First-principles data

Task: estimate the PET-OMat-S (machine-learned potential) result for Co2Ru4Ni6Cu3 in C2/m, no. 12.
Answer: volume 11.8 Å³ per atom

Q: What does DFT (PBEsol) give for Hf4Ir3RhCo4Ga4 in P-43m, no. 215?
A: The density of states within about 0.4 eV of the Fermi level is 0.484 states/eV per atom, the spin polarisation near the Fermi level is 20.72 %, the largest spin moment on one atom is 0.925 μB and the energy of mixing from HfRhCoGa and HfIrCoGa in the F-43m structure is -0.145 meV/atom.

Q: What does PET-OMAD-S (machine-learned potential) give for a neutral N interstitial defect (N_i) in shandite-type Pd3Tl2S2 (relative to the pure elements, supercell of 28 atoms)?
A: The formation energy is 2.35 eV.

Task: estimate the DFT-LDA result for Pd2Ag2Zn in I4/mmm.
Answer: density of states within about 0.4 eV of the Fermi level 0.268 states/eV per atom

Task: estimate the HSE06 hybrid DFT result for Ti3Ir2NiSi3 in P-62m, no. 189.
Answer: calculated band gap 0.00 eV

Task: estimate the DFT (PBEsol) result for Zr2NbSi2 in P4/mbm, no. 127 (remark: without LO-TO splitting).
Answer: highest zone-center phonon 442 cm⁻¹

Task: estimate the r2SCAN meta-GGA result for the (100) surface of Ru2AlP in Cmcm (7.7 Å film).
Answer: surface energy 2.12 J/m²

Task: estimate the HSE06 hybrid DFT result for the (001) surface of ZnSb2 in P21/c (8.6 Å film).
Answer: calculated band gap 1.17 eV